Relaxed structures from a DFT study of O on N's site near the interface of Al2O3 on GaN(0001)

They can include metastable forms and reference structures, such as a clean host or a free molecule. Learned potentials proposed many of the starting structures, and made any amorphous part.

A periodic cell (Al52Ga75H4N74O80, charge -1), relaxed in HSE06:
285
Lattice="11.4785 0 0 -0.4415 11.47 0 -0.3313 -0.3754 23.6772" pbc="T T T"
N 0.792 10.097 0.041
N 8.755 2.403 0.102
N 2.512 4.033 0.099
N 6.526 0.194 0.247
N 0.327 1.712 0.212
N 10.865 4.834 0.166
N 4.857 6.274 0.215
N 6.948 8.617 0.158
N 3.899 9.365 0.2
N 1.706 7.064 0.271
N 10.057 7.854 0.282
N 9.167 10.883 0.284
Ga 7.329 3.643 0.612
Ga 5.134 1.488 0.675
Ga 2.149 2.216 0.709
Ga 2.537 10.626 0.749
Ga 10.449 3.042 0.783
Ga 4.321 4.502 0.767
Ga 1.166 5.261 0.813
Ga 3.527 7.556 0.833
Ga 0.342 8.354 0.833
Ga 5.658 9.848 0.838
Ga 10.966 11.351 0.802
Ga 8.307 0.707 0.853
Ga 9.299 6.1 0.856
Ga 6.769 6.793 0.928
Ga 8.684 9.079 0.89
N 7.39 3.761 2.631
N 5.174 1.468 2.67
N 2.104 2.216 2.683
N 10.494 2.986 2.738
N 4.295 4.512 2.733
N 2.533 10.638 2.718
N 10.948 11.388 2.748
N 8.281 0.708 2.785
N 1.221 5.273 2.758
N 9.63 6.028 2.842
N 3.415 7.58 2.773
N 0.342 8.349 2.776
N 8.712 9.11 2.825
N 5.634 9.887 2.78
N 6.462 6.853 2.902
Ga 3.424 0.952 3.346
Ga 5.638 3.245 3.325
Ga 6.497 0.211 3.371
Ga 0.343 1.712 3.362
Ga 8.714 2.511 3.361
Ga 2.54 3.991 3.364
Ga 10.938 4.764 3.406
Ga 7.824 5.549 3.351
Ga 4.724 6.296 3.408
Ga 1.653 7.058 3.397
Ga 10.049 7.818 3.409
Ga 3.861 9.37 3.381
Ga 0.788 10.124 3.405
Ga 9.173 10.898 3.405
Ga 6.942 8.616 3.456
N 6.508 0.2 5.327
N 3.416 0.948 5.311
N 0.339 1.701 5.326
N 8.727 2.485 5.328
N 5.638 3.239 5.295
N 2.531 3.991 5.331
N 7.835 5.524 5.331
N 3.857 9.368 5.339
N 10.942 4.752 5.37
N 4.727 6.297 5.364
N 1.65 7.053 5.354
N 10.052 7.829 5.368
N 6.96 8.622 5.399
N 0.776 10.117 5.354
N 9.177 10.898 5.358
Ga 5.179 1.465 5.949
Ga 4.304 4.504 5.94
Ga 6.517 6.809 5.947
Ga 11.383 -0.074 5.995
Ga 8.279 0.697 5.964
Ga 2.093 2.211 5.976
Ga 10.498 2.971 5.982
Ga 7.398 3.754 5.958
Ga 1.218 5.269 5.997
Ga 9.6 6.032 5.961
Ga 3.413 7.581 5.971
Ga 0.334 8.332 5.996
Ga 8.741 9.111 5.997
Ga 5.621 9.892 5.977
Ga 2.536 10.641 5.977
N 8.284 0.679 7.923
N 5.167 1.46 7.901
N 2.087 2.206 7.942
N 10.51 2.956 7.948
N 7.404 3.746 7.914
N 4.306 4.513 7.887
N 9.6 6.028 7.924
N 6.532 6.824 7.905
N 3.414 7.584 7.921
N 8.758 9.102 7.948
N 5.62 9.896 7.925
N 2.523 10.637 7.93
N -0.083 -0.09 7.955
N 1.212 5.267 7.973
N 0.341 8.319 7.953
Ga 8.73 2.461 8.544
Ga 5.627 3.239 8.514
Ga 2.563 3.984 8.547
Ga 4.761 6.307 8.49
Ga 6.967 8.626 8.52
Ga 3.854 9.373 8.547
Ga 6.503 0.214 8.564
Ga 3.416 0.938 8.581
Ga 0.339 1.674 8.628
Ga 10.896 4.755 8.578
Ga 7.834 5.538 8.558
Ga 1.668 7.062 8.585
Ga 10.058 7.793 8.588
Ga 0.781 10.089 8.614
Ga 9.186 10.89 8.586
N 5.624 3.256 10.443
N 4.776 6.324 10.417
N 6.479 0.26 10.515
N 3.394 0.927 10.537
N 8.737 2.463 10.482
N 2.595 3.98 10.507
N 7.806 5.539 10.526
N 10.063 7.756 10.544
N 6.979 8.677 10.456
N 3.847 9.38 10.485
N 9.21 10.892 10.536
N 0.337 1.635 10.625
N 10.87 4.748 10.558
N 1.693 7.031 10.57
N 0.794 10.019 10.579
Ga 1.218 5.218 11.007
Ga 10.472 2.933 11.146
Ga 7.386 3.724 11.053
Ga 4.372 4.562 11.074
Ga 6.505 6.879 11.072
Ga 3.486 7.592 11.087
Ga 8.766 9.112 11.094
Ga 5.622 9.932 11.073
Ga 8.274 0.682 11.175
Ga 5.134 1.526 11.177
Ga 2.115 2.215 11.187
Ga 2.532 10.612 11.202
Ga 9.529 6.024 11.274
Ga 0.333 8.236 11.256
Ga -0.515 11.269 11.299
H 8.315 0.646 12.715
O 1.101 5.017 12.838
O 6.583 7.397 12.837
O 7.313 3.356 12.873
O 4.774 4.78 12.921
O 3.891 7.519 12.886
O 9.075 8.957 12.921
O 5.314 10.016 12.886
O 4.762 1.942 12.958
O 1.85 2.442 13.023
O 10.407 2.995 13.084
O 9.035 6.135 13.138
O -0.249 10.688 13.093
O 2.546 10.814 13.081
O 0.225 7.834 13.162
Al 8.142 7.671 13.665
Al 5.609 3.302 13.753
Al 0.536 3.568 13.79
Al 5.295 8.406 13.811
Al 8.729 2.896 13.885
Al 4.048 6.084 13.91
Al 0.844 6.364 13.943
Al 4.14 10.92 13.965
Al 10.57 9.181 14.071
Al 1.135 11.096 14.299
Al 2.895 2.361 14.477
O 2.445 6.193 14.745
O 8.682 1.326 14.754
O -0.27 5.22 14.84
Al 9.351 5.738 14.918
O 6.973 8.63 14.851
O 5.574 0.467 15.012
O 4.146 3.57 14.992
O 4.253 9.435 14.984
O 5.088 6.877 15.061
O 9.646 7.628 15.097
O 3.107 0.698 15.174
O 0.455 0.754 15.176
O 6.676 2.964 15.221
O 8.969 4.028 15.163
O 0.715 9.586 15.228
O 9.457 10.243 15.21
O 1.407 3.103 15.33
Al 10.177 0.495 15.362
Al 7.056 1.167 15.598
O 7.526 5.945 15.666
Al 7.978 9.639 15.935
Al 6.508 7.33 16.125
Al 7.466 4.217 16.287
Al 4.542 0.83 16.502
Al 2.446 6.487 16.493
Al 0.665 1.972 16.624
Al -0.137 5.089 16.649
O 7.284 11.092 16.559
Al 4.346 3.939 16.723
Al 4.085 9.163 16.672
O 10.366 1.448 16.819
O 2.617 8.206 16.839
O 9.74 5.833 16.931
O 0.757 6.55 16.855
Al 0.978 9.035 16.883
Al 9.617 7.614 17.023
O 7.973 8.276 17.072
O 6.18 1.426 17.212
O 3.826 2.338 17.262
O 5.923 4.494 17.366
O 3.215 5.185 17.385
O 5.345 8.066 17.353
O 10.764 8.9 17.431
O 0.047 3.557 17.476
O 4.002 10.754 17.472
O 8.547 3.806 17.74
Al 9.596 2.447 18.013
Al 7.177 0.352 18.086
O 1.549 1.374 18.105
O 1.556 9.826 18.459
O 8.529 1.183 18.745
Al 9.086 5.348 18.657
Al 3.27 2.297 18.942
O 9.694 7.216 18.983
Al 5.074 7.681 19.067
Al 10.279 9.3 19.117
Al 1.547 -0.046 19.196
Al 5.856 4.634 19.205
O 2.136 3.675 19.345
O 10.755 4.987 19.345
O 8.688 10.113 19.341
O 5.929 10.786 19.262
O -0.618 11.011 19.299
Al 0.319 3.491 19.387
Al 2.934 5.313 19.386
O 4.63 6.017 19.357
O 3.752 8.819 19.426
Al 4.108 10.652 19.377
O 10.619 2.18 19.466
O 1.682 6.638 19.452
O 3.396 0.588 19.603
O 4.775 3.247 19.637
O 7.542 5.189 19.628
Al 9.885 0.5 19.68
Al 1.949 8.44 19.655
Al -0.197 6.663 19.81
O 6.502 8.077 19.944
Al 7.13 9.663 19.874
O 0.118 8.487 20.071
O 1.581 -0.298 21.13
O 6.746 2.132 21.331
O 0.546 3.67 21.314
O 3.077 5.138 21.319
O 3.975 10.619 21.336
O 9.329 0.612 21.399
O 9.083 3.767 21.38
O 5.782 4.773 21.394
Al 5.224 2.944 21.527
Al 7.632 5.014 21.487
O 10.755 6.291 21.528
O 2.04 8.646 21.472
O 3.386 2.283 21.552
O 7.268 9.726 21.633
Al 3.153 0.453 21.683
O 4.826 7.632 21.743
O 10.03 9.241 21.725
O 7.997 6.844 21.754
Al 0.474 9.582 21.774
Al 8.371 2.143 21.885
Al 2.24 3.66 21.887
Al 6.635 8.039 21.919
Al 10.597 4.507 21.971
Al 4.519 5.884 22.032
Al 3.665 8.995 22.024
Al 9.609 7.493 22.145
Al 8.778 10.462 22.144
H 6.232 -0.224 22.907
H -0.032 1.316 22.87
H 1.371 6.715 22.93
O 7.621 4.649 23.234
N 5.218 2.86 23.636
N 3.073 0.515 23.659

A periodic cell (Al52Ga75H4N74O80, charge -1), relaxed in HSE06:
285
Lattice="11.4785 0 0 -0.4415 11.47 0 -0.3313 -0.3754 23.6772" pbc="T T T"
N 0.786 10.098 0.029
N 8.726 2.489 0.107
N 2.518 4.015 0.07
N 10.928 4.801 0.123
N 6.536 0.185 0.226
N 0.326 1.703 0.19
O 7.851 5.519 0.245
N 4.753 6.273 0.18
N 1.674 7.069 0.249
N 6.962 8.55 0.153
N 3.901 9.372 0.184
N 10.029 7.839 0.289
N 9.15 10.902 0.28
Ga 5.149 1.494 0.675
Ga 2.151 2.202 0.707
Ga 7.326 3.7 0.731
Ga 2.539 10.64 0.747
Ga 10.47 3.016 0.786
Ga 4.298 4.475 0.765
Ga 1.221 5.25 0.807
Ga 6.5 6.807 0.845
Ga 3.465 7.586 0.83
Ga 0.34 8.374 0.839
Ga 5.66 9.846 0.833
Ga 10.964 11.352 0.805
Ga 8.294 0.741 0.857
Ga 9.628 6.036 0.866
Ga 8.679 9.102 0.901
N 5.178 1.457 2.661
N 2.105 2.213 2.674
N 10.492 2.985 2.73
N 7.385 3.741 2.695
N 4.298 4.502 2.72
N 1.216 5.274 2.745
N 2.534 10.633 2.707
N 10.946 11.386 2.743
N 8.281 0.706 2.779
N 9.606 6.03 2.784
N 6.518 6.804 2.769
N 3.428 7.574 2.761
N 0.343 8.343 2.77
N 8.715 9.104 2.817
N 5.642 9.868 2.765
Ga 3.425 0.947 3.35
Ga 6.499 0.2 3.378
Ga 0.348 1.707 3.37
Ga 8.722 2.492 3.394
Ga 5.623 3.224 3.356
Ga 2.538 3.984 3.372
Ga 10.94 4.754 3.413
Ga 7.831 5.51 3.389
Ga 4.742 6.282 3.387
Ga 1.662 7.055 3.405
Ga 10.054 7.825 3.42
Ga 6.95 8.592 3.434
Ga 3.861 9.37 3.384
Ga 0.79 10.125 3.41
Ga 9.174 10.899 3.412
N 6.512 0.188 5.327
N 3.419 0.942 5.31
N 0.341 1.699 5.327
N 8.733 2.476 5.344
N 5.635 3.23 5.311
N 2.533 3.99 5.33
N 7.841 5.524 5.333
N 4.75 6.296 5.333
N 3.861 9.363 5.334
N 10.937 4.755 5.359
N 1.657 7.049 5.352
N 10.056 7.817 5.362
N 6.96 8.598 5.37
N 0.778 10.112 5.353
N 9.178 10.889 5.358
Ga 4.305 4.504 5.943
Ga 11.385 -0.077 6.003
Ga 8.281 0.687 5.978
Ga 5.179 1.452 5.961
Ga 2.098 2.207 5.982
Ga 10.504 2.967 5.994
Ga 7.398 3.743 5.969
Ga 1.22 5.267 6.002
Ga 9.606 6.031 5.983
Ga 6.521 6.804 5.968
Ga 3.423 7.575 5.967
Ga 0.34 8.329 6.002
Ga 8.739 9.102 5.995
Ga 5.625 9.88 5.976
Ga 2.538 10.636 5.983
N 8.284 0.675 7.933
N 5.168 1.455 7.91
N 2.09 2.204 7.946
N 7.404 3.746 7.919
N 4.306 4.516 7.888
N 9.6 6.027 7.934
N 6.533 6.821 7.913
N 3.419 7.58 7.917
N 8.757 9.098 7.944
N 5.624 9.89 7.925
N 2.525 10.633 7.934
N -0.083 -0.091 7.96
N 10.511 2.958 7.955
N 1.211 5.266 7.974
N 0.341 8.319 7.956
Ga 8.731 2.459 8.546
Ga 5.625 3.238 8.515
Ga 2.563 3.982 8.549
Ga 4.76 6.305 8.499
Ga 6.97 8.624 8.527
Ga 3.856 9.37 8.549
Ga 6.504 0.209 8.569
Ga 3.415 0.934 8.588
Ga 0.342 1.674 8.633
Ga 10.9 4.753 8.587
Ga 7.835 5.535 8.567
Ga 1.67 7.061 8.585
Ga 10.06 7.794 8.594
Ga 0.783 10.09 8.62
Ga 9.187 10.887 8.589
N 5.623 3.256 10.446
N 4.776 6.324 10.425
N 6.48 0.257 10.523
N 3.392 0.926 10.547
N 8.736 2.462 10.485
N 2.597 3.977 10.513
N 7.807 5.538 10.532
N 6.983 8.673 10.462
N 3.848 9.38 10.493
N 9.211 10.893 10.541
N 0.337 1.636 10.633
N 10.871 4.749 10.567
N 1.694 7.032 10.574
N 10.064 7.759 10.551
N 0.796 10.022 10.59
Ga 7.385 3.723 11.049
Ga 1.221 5.218 11.003
Ga 10.471 2.933 11.14
Ga 4.369 4.562 11.074
Ga 6.506 6.876 11.072
Ga 3.484 7.592 11.089
Ga 8.769 9.114 11.093
Ga 5.625 9.929 11.068
Ga 8.276 0.681 11.175
Ga 5.132 1.525 11.175
Ga 2.113 2.214 11.192
Ga 2.532 10.615 11.21
Ga 9.53 6.025 11.271
Ga 0.335 8.239 11.254
Ga -0.515 11.274 11.3
H 8.319 0.662 12.717
O 1.113 5.021 12.84
O 6.577 7.391 12.841
O 7.306 3.361 12.874
O 4.77 4.783 12.927
O 3.883 7.517 12.895
O 9.071 8.969 12.929
O 5.329 10 12.888
O 4.758 1.944 12.958
O 1.829 2.442 13.037
O 10.398 2.995 13.087
O 9.026 6.146 13.14
O -0.251 10.703 13.104
O 2.554 10.835 13.103
O 0.225 7.852 13.174
Al 5.598 3.306 13.736
Al 8.137 7.678 13.656
Al 0.52 3.577 13.779
Al 5.294 8.389 13.805
Al 8.725 2.892 13.869
Al 4.035 6.08 13.914
Al 0.845 6.374 13.928
Al 4.159 10.891 13.946
Al 10.569 9.197 14.064
Al 1.129 11.128 14.302
Al 2.86 2.379 14.49
O 8.661 1.334 14.765
O -0.285 5.235 14.816
O 2.433 6.202 14.76
Al 9.345 5.743 14.902
O 6.968 8.625 14.854
O 5.534 0.465 15.012
O 4.112 3.58 14.988
O 4.251 9.42 14.982
O 5.082 6.866 15.068
O 9.65 7.634 15.103
O 3.051 0.743 15.227
O 0.43 0.78 15.176
O 6.648 2.964 15.214
O 8.961 4.028 15.152
O 0.717 9.625 15.239
O 9.451 10.249 15.221
O 1.368 3.139 15.35
Al 10.157 0.502 15.361
Al 7.024 1.169 15.585
O 7.529 5.949 15.669
Al 7.969 9.64 15.932
Al 6.504 7.329 16.119
Al 7.459 4.216 16.25
Al 4.502 0.839 16.498
Al 2.426 6.494 16.505
O 7.253 11.087 16.547
Al 0.641 1.972 16.625
Al -0.138 5.058 16.606
Al 4.312 3.948 16.701
Al 4.074 9.159 16.668
O 10.346 1.435 16.836
O 9.748 5.825 16.919
O 0.755 6.489 16.902
O 2.588 8.217 16.853
Al 0.981 9.102 16.889
Al 9.625 7.616 17.004
O 7.976 8.279 17.077
O 6.151 1.429 17.204
O 3.816 2.362 17.292
O 5.9 4.505 17.309
O 3.225 5.209 17.408
O 5.336 8.062 17.354
O 10.772 8.903 17.434
O -0.009 3.553 17.496
O 3.981 10.753 17.464
O 8.513 3.813 17.732
Al 9.568 2.454 18.005
Al 7.149 0.352 18.067
O 1.506 1.408 18.131
O 1.548 9.861 18.473
Al 9.089 5.362 18.609
O 8.497 1.183 18.734
Al 3.285 2.325 18.975
O 9.687 7.199 18.967
Al 5.852 4.641 19.095
Al 5.071 7.688 19.067
Al 10.278 9.328 19.106
Al 1.532 -0.015 19.211
O 5.913 10.783 19.249
O -0.637 11.04 19.306
Al 0.302 3.477 19.377
O 2.126 3.688 19.35
O 10.698 4.962 19.419
Al 2.929 5.324 19.377
O 4.654 6.015 19.39
O 3.741 8.815 19.416
O 8.682 10.121 19.355
Al 4.09 10.655 19.36
O 10.546 2.213 19.5
O 1.672 6.644 19.464
O 3.395 0.608 19.593
O 7.507 5.23 19.568
Al 1.934 8.45 19.648
Al 9.851 0.514 19.68
O 4.801 3.308 19.665
Al -0.208 6.668 19.795
O 6.502 8.084 19.947
Al 7.118 9.678 19.871
O 0.1 8.499 20.061
O 1.58 -0.279 21.125
O 6.729 2.123 21.306
O 0.524 3.656 21.302
O 3.079 5.129 21.296
O 3.97 10.622 21.312
O 9.293 0.638 21.405
Al 7.609 5.151 21.37
O 3.402 2.295 21.529
O 10.76 6.323 21.533
O 2.029 8.659 21.46
Al 5.238 2.965 21.553
O 8.918 3.912 21.58
O 5.86 4.808 21.565
O 7.251 9.736 21.638
Al 3.161 0.463 21.676
O 4.819 7.645 21.736
O 10.017 9.256 21.733
O 8.001 6.863 21.75
Al 0.471 9.6 21.771
Al 8.323 2.148 21.904
Al 2.23 3.652 21.862
Al 10.594 4.54 21.925
Al 6.618 8.058 21.903
Al 4.493 5.901 22.004
Al 3.652 9.011 22.012
Al 9.617 7.523 22.145
Al 8.763 10.481 22.143
H -0.028 1.306 22.848
H 6.237 -0.225 22.884
H 1.342 6.724 22.908
N 3.088 0.522 23.639
N 5.26 2.891 23.635

A periodic cell (Al52Ga75H4N74O80, net moment 1 μB), relaxed in HSE06:
285
Lattice="11.4785 0 0 -0.4415 11.47 0 -0.3313 -0.3754 23.6772" pbc="T T T"
N 0.79 10.092 0.034
N 8.729 2.486 0.111
N 2.521 4.01 0.07
N 10.928 4.795 0.122
N 6.54 0.179 0.228
N 0.329 1.697 0.192
N 4.759 6.267 0.185
N 6.967 8.543 0.157
N 3.905 9.366 0.183
O 7.854 5.515 0.285
N 1.678 7.064 0.251
N 10.031 7.831 0.293
N 9.153 10.897 0.28
Ga 5.154 1.488 0.676
Ga 2.155 2.197 0.705
Ga 7.33 3.694 0.737
Ga 2.544 10.633 0.745
Ga 10.475 3.011 0.786
Ga 4.301 4.47 0.765
Ga 1.223 5.244 0.804
Ga 3.47 7.581 0.828
Ga 0.343 8.368 0.839
Ga 5.663 9.839 0.831
Ga 10.967 11.346 0.804
Ga 8.299 0.736 0.856
Ga 9.635 6.031 0.871
Ga 6.502 6.805 0.851
Ga 8.684 9.098 0.9
N 5.183 1.451 2.662
N 2.11 2.207 2.672
N 10.498 2.98 2.729
N 7.39 3.734 2.699
N 4.303 4.496 2.72
N 1.221 5.268 2.742
N 2.539 10.627 2.706
N 10.951 11.38 2.742
N 8.287 0.7 2.778
N 9.613 6.024 2.787
N 6.522 6.799 2.772
N 3.433 7.568 2.76
N 0.348 8.337 2.769
N 8.72 9.098 2.816
N 5.647 9.861 2.763
Ga 3.43 0.941 3.347
Ga 6.505 0.193 3.376
Ga 0.354 1.701 3.368
Ga 8.728 2.485 3.393
Ga 5.627 3.218 3.355
Ga 2.543 3.979 3.37
Ga 10.947 4.749 3.413
Ga 7.837 5.505 3.388
Ga 4.747 6.276 3.386
Ga 1.667 7.049 3.403
Ga 10.059 7.82 3.418
Ga 6.955 8.587 3.433
Ga 3.866 9.364 3.381
Ga 0.796 10.119 3.408
Ga 9.179 10.893 3.41
N 6.518 0.184 5.322
N 3.424 0.937 5.305
N 0.347 1.694 5.322
N 8.739 2.471 5.34
N 5.64 3.226 5.307
N 2.538 3.985 5.325
N 7.847 5.519 5.329
N 4.755 6.291 5.329
N 1.662 7.044 5.348
N 3.866 9.358 5.329
N 0.784 10.107 5.349
N 10.943 4.75 5.356
N 10.061 7.812 5.358
N 6.966 8.593 5.366
N 9.184 10.884 5.353
Ga 4.311 4.5 5.94
Ga 11.391 -0.083 6
Ga 8.287 0.682 5.974
Ga 5.184 1.447 5.958
Ga 2.104 2.201 5.979
Ga 10.51 2.962 5.991
Ga 7.404 3.738 5.966
Ga 1.226 5.262 6
Ga 9.611 6.026 5.981
Ga 6.527 6.799 5.965
Ga 3.428 7.571 5.964
Ga 0.346 8.325 5.999
Ga 8.745 9.098 5.992
Ga 5.631 9.875 5.972
Ga 2.543 10.631 5.98
N 8.292 0.67 7.925
N 5.175 1.45 7.903
N 2.096 2.199 7.939
N 10.519 2.952 7.949
N 7.412 3.741 7.912
N 4.312 4.511 7.881
N 9.607 6.022 7.928
N 6.54 6.816 7.906
N 3.426 7.575 7.911
N 8.764 9.093 7.938
N 5.631 9.884 7.917
N 2.532 10.628 7.928
N -0.075 -0.096 7.954
N 1.218 5.261 7.968
N 0.348 8.314 7.95
Ga 8.738 2.454 8.542
Ga 5.632 3.233 8.51
Ga 2.57 3.976 8.546
Ga 4.767 6.3 8.495
Ga 6.977 8.618 8.523
Ga 3.862 9.365 8.545
Ga 6.511 0.204 8.563
Ga 3.422 0.93 8.584
Ga 0.349 1.668 8.63
Ga 10.906 4.748 8.584
Ga 7.842 5.529 8.563
Ga 1.677 7.056 8.581
Ga 10.066 7.789 8.59
Ga 0.79 10.085 8.617
Ga 9.195 10.882 8.585
N 5.63 3.252 10.437
N 4.783 6.319 10.418
N 6.489 0.25 10.512
N 3.398 0.922 10.539
N 8.743 2.458 10.477
N 2.603 3.973 10.507
N 7.814 5.533 10.525
N 10.072 7.754 10.544
N 6.99 8.668 10.455
N 3.855 9.376 10.486
N 9.219 10.888 10.534
N 0.345 1.632 10.626
N 10.878 4.744 10.559
N 1.701 7.028 10.566
N 0.804 10.018 10.583
Ga 7.392 3.719 11.044
Ga 1.227 5.214 10.999
Ga 10.478 2.928 11.136
Ga 4.377 4.556 11.069
Ga 6.513 6.871 11.069
Ga 3.492 7.587 11.085
Ga 8.776 9.111 11.09
Ga 5.633 9.923 11.062
Ga 8.284 0.677 11.17
Ga 5.143 1.519 11.165
Ga 2.122 2.211 11.192
Ga 2.539 10.612 11.207
Ga 9.537 6.021 11.267
Ga 0.342 8.235 11.25
Ga -0.507 11.27 11.298
H 8.329 0.658 12.712
O 1.118 5.021 12.833
O 6.587 7.386 12.836
O 4.779 1.927 12.944
O 7.315 3.356 12.866
O 4.776 4.774 12.92
O 3.892 7.511 12.888
O 9.081 8.966 12.923
O 5.337 9.996 12.88
O 1.834 2.442 13.035
O 10.404 2.994 13.077
O 9.037 6.142 13.131
O -0.242 10.704 13.1
O 2.561 10.831 13.097
O 0.234 7.849 13.164
Al 5.604 3.294 13.728
Al 8.147 7.675 13.653
Al 0.522 3.58 13.775
Al 5.302 8.385 13.801
Al 8.731 2.886 13.864
Al 4.045 6.074 13.908
Al 0.854 6.374 13.924
Al 4.169 10.889 13.938
Al 10.578 9.196 14.061
Al 1.138 11.124 14.304
Al 2.852 2.376 14.498
O 8.668 1.329 14.762
O -0.275 5.231 14.81
O 2.443 6.197 14.754
O 6.976 8.621 14.848
Al 9.354 5.738 14.895
O 5.539 0.461 15.01
O 4.114 3.569 14.979
O 4.26 9.418 14.975
O 8.969 4.024 15.145
O 5.09 6.862 15.063
O 9.657 7.628 15.096
O 3.054 0.737 15.223
O 0.437 0.774 15.183
O 6.655 2.958 15.206
O 0.723 9.616 15.235
O 9.458 10.245 15.218
O 1.366 3.138 15.348
Al 10.164 0.499 15.364
Al 7.03 1.164 15.582
O 7.54 5.946 15.665
Al 7.975 9.637 15.927
Al 6.512 7.325 16.114
Al 7.465 4.213 16.24
Al 4.507 0.834 16.493
Al 2.438 6.493 16.498
O 7.259 11.083 16.547
Al 0.643 1.974 16.63
Al -0.123 5.058 16.601
Al 4.312 3.943 16.691
Al 4.083 9.157 16.661
O 10.35 1.44 16.838
O 9.76 5.82 16.917
O 0.763 6.498 16.888
O 2.601 8.214 16.852
Al 0.987 9.088 16.885
Al 9.631 7.612 16.996
O 7.984 8.277 17.074
O 6.155 1.427 17.201
O 3.818 2.357 17.286
O 5.901 4.501 17.295
O 3.225 5.201 17.407
O 5.343 8.058 17.352
O 10.777 8.897 17.433
O 0.012 3.56 17.502
O 3.985 10.749 17.464
O 8.515 3.808 17.727
Al 9.558 2.444 18.009
Al 7.148 0.345 18.064
O 1.515 1.41 18.14
O 1.551 9.852 18.475
Al 9.095 5.357 18.6
O 8.496 1.172 18.74
Al 3.275 2.314 18.963
O 9.691 7.192 18.968
Al 5.85 4.633 19.076
Al 5.076 7.683 19.064
Al 10.284 9.324 19.102
Al 1.537 -0.023 19.213
O 5.916 10.774 19.249
O -0.632 11.037 19.308
Al 0.303 3.472 19.377
O 2.13 3.681 19.367
O 10.693 4.954 19.435
Al 2.932 5.318 19.376
O 4.657 6.009 19.391
O 3.746 8.807 19.427
O 8.69 10.114 19.371
Al 4.093 10.648 19.359
O 10.543 2.211 19.501
O 1.671 6.636 19.465
O 3.398 0.602 19.6
O 7.504 5.224 19.554
Al 1.937 8.443 19.649
Al 9.854 0.508 19.684
O 4.803 3.304 19.665
Al -0.208 6.663 19.799
Al 7.121 9.67 19.872
O 6.505 8.075 19.952
O 0.1 8.496 20.068
O 1.582 -0.285 21.132
O 6.728 2.113 21.316
O 0.524 3.645 21.31
O 3.085 5.126 21.302
Al 7.61 5.146 21.345
O 3.975 10.618 21.318
O 9.298 0.636 21.413
O 3.412 2.291 21.542
Al 5.24 2.962 21.546
O 10.763 6.32 21.541
O 2.03 8.649 21.465
O 8.913 3.911 21.586
O 5.869 4.802 21.58
O 7.252 9.728 21.642
Al 3.167 0.458 21.674
O 4.825 7.638 21.745
O 10.02 9.247 21.747
O 8.001 6.849 21.758
Al 0.474 9.592 21.77
Al 8.324 2.143 21.906
Al 2.235 3.647 21.857
Al 10.594 4.536 21.918
Al 6.621 8.051 21.902
Al 4.5 5.895 22.006
Al 3.655 9.003 22.007
Al 9.617 7.515 22.148
Al 8.765 10.474 22.141
H 6.24 -0.23 22.886
H -0.025 1.302 22.85
H 1.347 6.72 22.909
N 3.092 0.518 23.644
N 5.266 2.887 23.647
